Q: What does r²SCAN+rVV10, from the optical spectrum give for CsCl-type InTe?
A: The conduction-electron plasma energy is 6.50 eV.

Task: estimate the r²SCAN, from the optical spectrum result for Zr2Se (space group Pnnm).
Answer: conduction-electron plasma energy 2.17 eV